Crystal & Space group & System & Method & Remark & Result \\
\hline
GaAs (gallium arsenide) & #216 & ordered alloy with antimony at a site fraction x = 1/8 on the arsenic sublattice, neutral Ga$_{8}$As$_{7}$Sb supercell, space group F$\bar{4}$3m, (111)[11$\bar{2}$] shear, all other stress components relaxed & r2SCAN & on a coarse k-mesh that may miss the band edges & band gap (from the highest filled to the lowest empty level, so zero if the guest adds carriers, at r2SCAN's highest stress) 0.00 eV \\
NaCl (sodium chloride) & #225 & cleavage along the (110) plane, cleaved between atomic layers 1.98 Å apart, each surface terminated by both Na and Cl & r2SCAN & on a k-mesh that may miss the band edges & calculated band gap (at a rigid opening of 0.64 Å) 5.57 eV \\